Within HSE06 ΔSCF, a Si atom (bonded to 1 O at 1.68 Å and 3 Si at 2.34 to 2.40 Å; 2.0 Å from the defect's centre; 2.7 Å into the Si from the interface) at a regular Si-Si bond with added Cl (charge +1; 1.5 Å into the Si from the interface) in a stack of structural model 2 of SiO2 on (001)-oriented Si (remark: atoms' shifts narrowly missed their lab check; one small model of the interface; the named bond stays whole, and another breaks; the frozen core made Si's shifts 12% too large in test molecules) is found to have a change in the same atom's Si 2p binding energy on introducing the defect of 0.56 eV.